Calculations on substitutional Bi on the Hf site (site 2 of 2) in ordered Hf₀.₈Ti₀.₂Se₂ [C2/m] (12.5% Bi) with LDA (remark: doubtful) yield a D(E) averaged from about 0.4 eV below to about 0.4 eV above E_F of 0.172 states/eV per atom.
Calculations on ordered GaSb₀.₇₅P₀.₂₅ [P-43m] with PET-MAD-S 1.6 (machine-learned potential) yield a polycrystalline shear wave velocity of 2.469 km/s and a Debye temperature from elastic wave velocities of 273.7 K.
Calculations on NiCo₃Si₈ [Cmmm] with PBEsol yield a unit cell dimension a of 7.518 Å, a b-axis length of 10.65 Å and a length of lattice vector c of 3.763 Å.
With PW91, we obtain for a neutral Si vacancy (next to 9 Si, 3 Ti and 2 W) in TiWSi4 [F222] (36-atom cell, from the pure elements) (remark: doubtful: it includes the strain energy of another functional's geometry) a defect formation enthalpy ΔH_f of 1.21 eV.
Calculations on the (11-20) surface of Lu2PBi [R-3m] (6.0 Å film) with PBE yield a D(E) averaged from about 0.2 eV below to about 0.2 eV above E_F of 0.543 states/eV per atom.
Calculations on CuBS₂ [I-42d] with PET-MAD-S 1.6 (machine-learned potential) yield a formation enthalpy of -0.48 eV/atom.
Calculations on In₂Ni [I4/mcm] with PET-OMat-S (machine-learned potential) yield a V/N of 19.0 A^3/atom.
Calculations on L12 Ni₃Fe with PBEsol yield an incompressibility of 228 GPa.